DFT results

[HSE06-D3(BJ) on r²SCAN+rVV10 geometries] an antiparallel bilayer of ZrSe2 in AbC AcB stacking, under a vertical pressure of 1 GPa, sites lettered from the bottom, anions in capitals (remark: not checked against measurements): electrostatic potential step (vacuum above minus below) = 64.3 mV
[transition-state theory on optB88-vdW//r²SCAN+rVV10] amorphous MoO3 with 4.1 OH/nm² (model of the native oxide on Mo), acetic acid adsorbed, cell footprint 1.46 nm² (remark: not checked against measurements; one patch of a glass that a learned potential made): Arrhenius activation energy of molecular desorption (250 °C) = 1.05 eV, log10 of the rate constant of molecular desorption in s⁻¹ (150 °C) = 5.0, log10 of the rate constant of molecular desorption in s⁻¹ (250 °C) = 7.4, log10 of the rate constant of molecular desorption in s⁻¹ (350 °C) = 9.0, log10 of the rate constant of molecular desorption in s⁻¹ (450 °C) = 10.2
[scalar-relativistic r²SCAN] He–In pair (neutral atoms, isolated), head-on impact, CM-frame energies, lowest electronic state obtained (remark: not checked against measurements): distance of closest approach (at 1 eV) = 1.849 Å, distance of closest approach (at 3 eV) = 1.520 Å, distance of closest approach (at 10 eV) = 1.200 Å, distance of closest approach (at 30 eV) = 0.936 Å, distance of closest approach (at 100 eV) = 0.660 Å, distance of closest approach (at 300 eV) = 0.4521 Å
[r²SCAN+rVV10] one Ag atom on free-standing graphene with a divacancy rebuilt as three pentagons and three heptagons, at the transition state for passing through: distance from the sheet's mid-plane = 0.29 Å, Bader charge of Ag = 0.65 e, shortest Ag-C distance = 1.96 Å, deformation energy of the sheet = 9.59 eV